Q: What does r2SCAN+rVV10 give for the etch step (*O)SiF2(CH3) + H2O(g) → *OH + SiF2(CH3)(OH)(g) (H2O breaking the last Si-O back bond) on (101)-oriented α-cristobalite SiO2 with 4.9 single surface silanol groups per square nanometer (1.63 nm² cell)?
A: The Si-O distance at the transition state (a bond that the reaction forms) is 1.79 Å, the O-H distance at the transition state (a bond that the reaction forms) is 1.32 Å, the oxygen–hydrogen separation in the transition state for the bond that breaks is 1.11 angstrom, the silicon–oxygen separation in the transition state for the bond that breaks is 2.03 angstrom and the lower bound for the imaginary wavenumber at the transition state is 522 cm^-1.